Calculated properties

rhombohedral CdCN$_2$(01$\bar{1}$2) deposited on cubic ZnTe(100) was studied in r2SCAN+rVV10 with HSE06 band edges, where its VBO (CdCN$_2$ − ZnTe) equals -1.18 eV and its CBO (CdCN$_2$ − ZnTe) equals 0.38 eV.